{"compound": "B7P4Sb3", "space_group": "R3m, rhombohedral", "method": "MACE-MPA-0 (machine-learned potential)", "Voigt–Reuss–Hill shear modulus [GPa]": 58.96, "Hill Young's modulus E_H [GPa]": 154.6, "elastic tensor component C11 [GPa]": 200.6, "elastic tensor component C12 [GPa]": 87.18, "elastic tensor component C13 [GPa]": 94.62, "elastic tensor component C33 [GPa]": 291.4}